Calculated properties

- 4H-SiC (P63mc), interstitial Fe, 4H polytype, charge 0, spin 1, about C3v symmetry, nucleus: C with 4 Si at 1.81 to 1.96 Å and 1 Fe at 2.05 Å, 2.05 Å from the atom with the most spin, mean of 3 alike: r²SCAN on HSE06 geometries (remark: in a test radical the isotropic part was over 25% off the all-electron value) carbon-13 contact hyperfine coupling -0.25 MHz, ¹³C anisotropic hyperfine parameter b (A∥ = a + 2b) 1.81 MHz